- ReSSe (P-1), biaxially strained by +1% in the (001) plane: PBE+D3(BJ) lattice parameter along the a axis 6.527 Å, unit cell dimension b 6.630 Å, c 6.894 Å, crystallographic density Dx 8.577 g cm⁻³, average nearest-neighbor distance ⟨dNN⟩ 2.418 Å, minimum first-shell distance around Se 2.472 Å
- HfO6SiSn (P2), [010] axis strained uniaxially by -3%: LDA lattice parameter along the a axis 5.637 Å, unit cell dimension b 6.092 Å, c 5.719 Å, crystallographic density Dx 3.976 g cm⁻³, average nearest-neighbor distance ⟨dNN⟩ 1.749 Å, minimum first-shell distance around O 1.616 Å
- ordered Zn0.75Hg0.25Te (P-43m), at 2 GPa: PBEsol lattice parameter along the a axis 6.104 Å, crystallographic density Dx 6.625 g cm⁻³, average nearest-neighbor distance ⟨dNN⟩ 2.626 Å, ⟨d⟩ from the Zn site to its 4 NNs 2.607 Å
- Cs6Mn2O7 (P2_1/c): PBE+U lattice parameter along the a axis 7.511 Å, unit cell dimension b 9.827 Å, c 12.50 Å, angle between the a and c axes of the conventional cell 126.4 °
- AgBr6Cs2Sb (P4/mmm), at 6 GPa: PBE lattice parameter along the a axis 5.360 Å, c 10.78 Å, crystallographic density Dx 5.229 g cm⁻³, average nearest-neighbor distance ⟨dNN⟩ 2.870 Å, ⟨d⟩ from the Br site to its 2 NNs 2.685 Å
- Cd3Pt3SbSn (Pm), biaxially strained by +1% in the (100) plane: PBE lattice parameter along the a axis 6.603 Å, unit cell dimension b 3.827 Å, c 6.829 Å, crystallographic density Dx 11.21 g cm⁻³, average nearest-neighbor distance ⟨dNN⟩ 2.730 Å, minimum first-shell distance around Sn 2.631 Å
- SnSiC2 (P-4m2): PBEsol lattice parameter along the a axis 3.304 Å, c 4.719 Å, crystallographic density Dx 5.504 g cm⁻³, average nearest-neighbor distance ⟨dNN⟩ 1.982 Å
- AlGaInO6Sc (R3): PBEsol lattice parameter along the a axis 5.123 Å, c 13.93 Å, crystallographic density Dx 5.545 g cm⁻³, average nearest-neighbor distance ⟨dNN⟩ 1.953 Å, minimum first-shell distance around Ga 1.956 Å, first-shell Ga bond distance (max.) 2.074 Å
- YCuSe2 (P21/c): PBEsol lattice parameter along the a axis 6.472 Å, unit cell dimension b 7.225 Å, c 6.977 Å, crystallographic density Dx 6.352 g cm⁻³, average nearest-neighbor distance ⟨dNN⟩ 2.515 Å, angle between the a and c axes of the conventional cell 95.82 ° [observed: YCuSe2 (trigonal, P-3): density 5.57 g/cm³ (X-ray)]
- CGa2V3 (P4_132): PBE lattice parameter along the a axis 6.652 Å
- SnTe2, nanosheet: PBE lattice parameter along the a axis 4.130 Å, average nearest-neighbor distance ⟨dNN⟩ 2.978 Å, vertical height h between the lowest and highest atoms 3.568 Å
- AlB5N6 (R3), at 2 GPa: PBEsol lattice parameter along the a axis 4.583 Å, c 12.95 Å, crystallographic density Dx 3.492 g cm⁻³, average nearest-neighbor distance ⟨dNN⟩ 1.587 Å, minimum first-shell distance around B 1.538 Å, first-shell B bond distance (max.) 1.673 Å
- Si4TaTi2Zr (Cmmm), [100] axis strained uniaxially by -0.5%: PBEsol lattice parameter along the a axis 7.309 Å, unit cell dimension b 8.932 Å, c 3.766 Å, crystallographic density Dx 6.488 g cm⁻³, average nearest-neighbor distance ⟨dNN⟩ 2.615 Å, minimum first-shell distance around Ti 2.627 Å
- CGe2Si2Sn (Imm2), biaxially strained by +2.4% in the (001) plane: PBEsol lattice parameter along the a axis 3.703 Å, unit cell dimension b 3.929 Å, c 16.09 Å, crystallographic density Dx 4.713 g cm⁻³, average nearest-neighbor distance ⟨dNN⟩ 2.249 Å, minimum first-shell distance around Si 2.057 Å
- stannite CdCu2SiTe4, at 2 GPa: PBEsol lattice parameter along the a axis 6.020 Å, c 11.63 Å, crystallographic density Dx 6.127 g cm⁻³, average nearest-neighbor distance ⟨dNN⟩ 2.548 Å, minimum first-shell distance around Cd 2.775 Å, first-shell Cd bond distance (max.) 2.775 Å [observed: CdCu2SiTe4 (tetragonal, I-42m) at ambient pressure: a = 6.12, c = 11.79 Å, density 5.8811 g/cm³ (calculated from X-ray cell)]
- CdS2Te2Zn3 (P-4m2): PBE lattice parameter along the a axis 4.187 Å, c 11.84 Å, crystallographic density Dx 5.024 g cm⁻³, average nearest-neighbor distance ⟨dNN⟩ 2.525 Å, minimum first-shell distance around S 2.420 Å, first-shell S bond distance (max.) 2.431 Å
- HfO6SnSr2 (P4/mmm), at 2.5 GPa: PBEsol lattice parameter along the a axis 4.070 Å, c 8.082 Å, crystallographic density Dx 7.052 g cm⁻³, average nearest-neighbor distance ⟨dNN⟩ 2.191 Å, minimum first-shell distance around Sr 2.854 Å, first-shell Sr bond distance (max.) 2.881 Å
- AlCo2Ni (Fm-3m), at 6 GPa: PBEsol lattice parameter along the a axis 5.534 Å, crystallographic density Dx 7.979 g cm⁻³, average nearest-neighbor distance ⟨dNN⟩ 2.396 Å, ⟨d⟩ from the Co site to its 8 NNs 2.396 Å
- O3W (Pbca), [001] axis strained uniaxially by +2%: PBE lattice parameter along the a axis 7.538 Å, unit cell dimension b 7.786 Å, c 7.872 Å, crystallographic density Dx 6.667 g cm⁻³, average nearest-neighbor distance ⟨dNN⟩ 1.820 Å, minimum first-shell distance around O 1.788 Å [observed: unstrained O3W (monoclinic, P21/c): density 7.2 g/cm³]
- Cs2SnBrI5 (I4mm): PBEsol lattice parameter along the a axis 8.124 Å, c 11.44 Å, crystallographic density Dx 4.835 g cm⁻³, average nearest-neighbor distance ⟨dNN⟩ 3.078 Å, minimum first-shell distance around Br 2.642 Å, first-shell Br bond distance (max.) 2.642 Å
- Pb3SnRu2O9 (P4/mmm), +1.5% biaxial strain in the (001) plane: PBEsol lattice parameter along the a axis 4.042 Å, c 11.85 Å, crystallographic density Dx 9.320 g cm⁻³, average nearest-neighbor distance ⟨dNN⟩ 2.144 Å, minimum first-shell distance around O 1.915 Å, first-shell O bond distance (max.) 2.055 Å
- GeMgN2 (P3m1), biaxially strained by +1% in the (0001) plane: PBEsol lattice parameter along the a axis 3.241 Å, c 5.343 Å, crystallographic density Dx 4.268 g cm⁻³, average nearest-neighbor distance ⟨dNN⟩ 1.883 Å, minimum first-shell distance around Ge 1.761 Å, first-shell Ge bond distance (max.) 1.761 Å [observed: unstrained GeMgN2 (Pna21): density 4.41 g/cm³ (X-ray density, X-ray powder diffraction)]
- Co3Fe2Pt (Cmmm): PBEsol lattice parameter along the a axis 4.104 Å, unit cell dimension b 12.17 Å, c 2.806 Å, crystallographic density Dx 11.46 g cm⁻³, average nearest-neighbor distance ⟨dNN⟩ 2.412 Å, minimum first-shell distance around Pt 2.486 Å
- Ga13Mn7V6 (R-3m): PBE lattice parameter along the a axis 12.69 Å, c 7.856 Å